Calculated properties

[r²SCAN] cubic NaPaO3 (Pm-3m, no. 221): volumetric mass density = 6.18 g cm⁻³, decomposition energy ΔEd (compound minus competing phases) = 95 meV per atom, E_coh per atom = 6.42 eV per atom
[r²SCAN] tetragonal LaMg2Si2 (P4/mmm, no. 123): volumetric mass density = 3.73 g cm⁻³, decomposition energy ΔEd (compound minus competing phases) = -26 meV per atom, E_coh per atom = 3.86 eV per atom, DOS at EF = 0.30 per eV per atom
[r²SCAN] sulvanite Cu3VS4 (P-43m): volumetric mass density = 3.95 g cm⁻³, decomposition energy ΔEd (compound minus competing phases) = -122 meV per atom, E_coh per atom = 4.24 eV per atom [measured: density 3.94 g/cm³ (sulvanite, calculated from cell, X-ray)]
[r²SCAN] trigonal SrLa4Si3O13 (P-3, no. 147): volumetric mass density = 5.25 g cm⁻³, decomposition energy ΔEd (compound minus competing phases) = -41 meV per atom, E_coh per atom = 6.83 eV per atom
[LDA] In5Bi3 (I4/mcm): volumetric mass density = 9.25 g cm⁻³, decomposition energy ΔEd (compound minus competing phases) = 25 meV per atom, DOS at EF = 0.48 per eV per atom
[r2SCAN+U] BaSr7Cu8F32 (I422): volumetric mass density = 4.50 g cm⁻³, decomposition energy ΔEd (compound minus competing phases) = 5 meV per atom
[r²SCAN] tetragonal MgAl2SiN4 (I-42m, no. 121): volumetric mass density = 3.21 g cm⁻³, decomposition energy ΔEd (compound minus competing phases) = 43 meV per atom, E_coh per atom = 5.55 eV per atom
[r²SCAN] DyPd2Si2 (I4/mmm): volumetric mass density = 8.49 g cm⁻³, decomposition energy ΔEd (compound minus competing phases) = -68 meV per atom, DOS at EF = 0.42 per eV per atom
[r2SCAN+rVV10] orthorhombic CuRuO4 (Cmmm, no. 65): volumetric mass density = 6.35 g cm⁻³, decomposition energy ΔEd (compound minus competing phases) = 20 meV per atom, E_coh per atom = 4.61 eV per atom, DOS at EF = 0.11 per eV per atom
[r²SCAN] orthorhombic Ti3IrO (Cmcm, no. 63): volumetric mass density = 8.71 g cm⁻³, decomposition energy ΔEd (compound minus competing phases) = 0 meV per atom, E_coh per atom = 6.40 eV per atom, DOS at EF = 0.66 per eV per atom
[r²SCAN] orthorhombic Ba2Pt3 (Cmce, no. 64): volumetric mass density = 11.32 g cm⁻³, decomposition energy ΔEd (compound minus competing phases) = -28 meV per atom, E_coh per atom = 5.11 eV per atom, DOS at EF = 0.26 per eV per atom
[r²SCAN] Cu16Zn8Sn7WS32 (I-4): volumetric mass density = 4.72 g cm⁻³, decomposition energy ΔEd (compound minus competing phases) = 32 meV per atom, E_coh per atom = 3.67 eV per atom
[r²SCAN] Ga2AlN3 (Imm2): volumetric mass density = 5.22 g cm⁻³, decomposition energy ΔEd (compound minus competing phases) = 13 meV per atom, E_coh per atom = 4.91 eV per atom
[r²SCAN] monoclinic Tl2Ca3Cl8 (C2/m, no. 12): volumetric mass density = 3.20 g cm⁻³, decomposition energy ΔEd (compound minus competing phases) = 23 meV per atom, E_coh per atom = 3.84 eV per atom
[r2SCAN+rVV10] tetragonal Tl4HgI6 (P4/mnc, no. 128): volumetric mass density = 7.27 g cm⁻³, decomposition energy ΔEd (compound minus competing phases) = -18 meV per atom, E_coh per atom = 2.33 eV per atom
[r²SCAN] A15 V3Si: volumetric mass density = 5.87 g cm⁻³, decomposition energy ΔEd (compound minus competing phases) = -38 meV per atom, E_coh per atom = 5.18 eV per atom, DOS at EF = 1.21 per eV per atom [measured: density 5.67 g/cm³ (A15, fast-neutron irradiated, hydrostatic weighing)]
[r²SCAN] Y3CoRh (P21/m): volumetric mass density = 6.13 g cm⁻³, decomposition energy ΔEd (compound minus competing phases) = 40 meV per atom, E_coh per atom = 4.91 eV per atom, DOS at EF = 0.68 per eV per atom
[r²SCAN] monoclinic HfGe2O6 (C2/c, no. 15): volumetric mass density = 5.53 g cm⁻³, decomposition energy ΔEd (compound minus competing phases) = 63 meV per atom, E_coh per atom = 5.89 eV per atom
[r²SCAN] ThTaC2 (R-3m): volumetric mass density = 12.60 g cm⁻³, decomposition energy ΔEd (compound minus competing phases) = 118 meV per atom, E_coh per atom = 7.76 eV per atom, DOS at EF = 0.33 per eV per atom
[r2SCAN+rVV10] rhombohedral K3SbSe4 (R3c, no. 161): volumetric mass density = 3.67 g cm⁻³, decomposition energy ΔEd (compound minus competing phases) = -30 meV per atom, E_coh per atom = 3.07 eV per atom
[r²SCAN] rhombohedral Ba2BiNbO6 (R-3, no. 148): volumetric mass density = 7.07 g cm⁻³, decomposition energy ΔEd (compound minus competing phases) = 21 meV per atom, E_coh per atom = 5.66 eV per atom
[r²SCAN] tetragonal Cu24CrSn3W4S32 (I-42m, no. 121): volumetric mass density = 5.17 g cm⁻³, decomposition energy ΔEd (compound minus competing phases) = 54 meV per atom, E_coh per atom = 4.09 eV per atom, DOS at EF = 0.00 per eV per atom
[r²SCAN] α-quartz-type GaAsO4 (P3121, no. 152): volumetric mass density = 4.19 g cm⁻³, E_coh per atom = 4.50 eV per atom [measured: density 4.2 g/cm³ (hexagonal, calculated from X-ray cell)]
[r²SCAN] monoclinic CrVS3 (P21/m, no. 11): volumetric mass density = 3.79 g cm⁻³, decomposition energy ΔEd (compound minus competing phases) = 11 meV per atom, E_coh per atom = 4.53 eV per atom